Simulation summary

Compound; Space group; Case; Functional; Remark; Result
hexagonal Sr4PtAu3As4; P6_3/mmc, no. 194; neutral interstitial H (H_i), calculated in a cell of 24 atoms; DFT-LDA; -; electronic DOS in a window of about ±0.4 eV centered on the Fermi energy 0.213 states/eV per atom
cubic BaReO3; Pm-3m, no. 221; P substituting for O (P_O), site fraction 1/24; LAK; doubtful; electronic DOS in a window of about ±0.4 eV centered on the Fermi energy 0.541 states/eV per atom
cubic ordered ThAs0.25P0.75; Im-3m, no. 229; Si substituting for As (Si_As), site fraction 1/4; r2SCAN meta-GGA; -; electronic DOS in a window of about ±0.4 eV centered on the Fermi energy 0.655 states/eV per atom
hexagonal Ta5Si3; P63/mcm; neutral Si vacancy, 32-atom cell; DFT (PBEsol); -; electronic DOS in a window of about ±0.4 eV centered on the Fermi energy 0.631 states/eV per atom
rhombohedral Hf8BN3O4; R-3m, no. 166; -; AM05; -; electronic DOS in a window of about ±0.4 eV centered on the Fermi energy 0.321 states/eV per atom
PtTe; R-3m; -; r2SCAN+rVV10; -; electronic DOS in a window of about ±0.4 eV centered on the Fermi energy 0.431 states/eV per atom
hexagonal NbWSe4; P-6m2, no. 187; neutral Nb antisite on the W site (Nb_W), calculated in a cell of 24 atoms; DFT-LDA; doubtful; electronic DOS in a window of about ±0.4 eV centered on the Fermi energy 0.530 states/eV per atom
tetragonal AuCuAl4; I422, no. 97; neutral Cu antisite on the Al site (Cu_Al), calculated in a cell of 24 atoms; DFT (PBEsol); -; electronic DOS in a window of about ±0.4 eV centered on the Fermi energy 0.361 states/eV per atom
hexagonal TiMoCo6; P-6m2, no. 187; neutral interstitial H (H_i), calculated in a cell of 24 atoms; DFT (PBEsol); -; electronic DOS in a window of about ±0.4 eV centered on the Fermi energy 1.014 states/eV per atom
rhombohedral ordered Hf0.5Zr0.5C; R-3m, no. 166; neutral Zr vacancy (V_Zr), calculated in a cell of 28 atoms; DFT-LDA; -; electronic DOS in a window of about ±0.4 eV centered on the Fermi energy 0.299 states/eV per atom
tetragonal Ba2LaCu3O6; P4/mmm, no. 123; -; LAK; doubtful; electronic DOS in a window of about ±0.4 eV centered on the Fermi energy 0.234 states/eV per atom
cubic perovskite strontium chromite; -; neutral Cr vacancy (V_Cr), calculated in a cell of 40 atoms; DFT (PBE); doubtful; "electronic DOS in a window of about ±0.4 eV centered on the Fermi energy 0.414 states/eV per atom; spin polarization near the Fermi level 15.63 %"
cubic BaPtP; P2_13, no. 198; neutral interstitial C (C_i), calculated in a cell of 24 atoms; r2SCAN meta-GGA; -; electronic DOS in a window of about ±0.4 eV centered on the Fermi energy 0.371 states/eV per atom
CsCl-type AuZn; -; neutral Zn vacancy (V_Zn), calculated in a cell of 32 atoms; r2SCAN meta-GGA; -; electronic DOS in a window of about ±0.4 eV centered on the Fermi energy 0.240 states/eV per atom
monoclinic Fe3Co4Ni5; Pm, no. 6; Cu substituting for Co (Cu_Co) (next to 3 Co, 4 Fe and 5 Ni), site fraction 1/8; DFT (PBEsol); -; "electronic DOS in a window of about ±0.4 eV centered on the Fermi energy 0.859 states/eV per atom; spin polarization near the Fermi level -46.21 %; total spin moment m_s of the cell 32.97 μ_B; highest spin moment of any atom 2.693 μ_B"
TaWCN; Pmm2; under -2% of biaxial strain in the (001) plane (on the ordered crystal's own axes); r2SCAN meta-GGA; -; electronic DOS in a window of about ±0.4 eV centered on the Fermi energy 0.088 states/eV per atom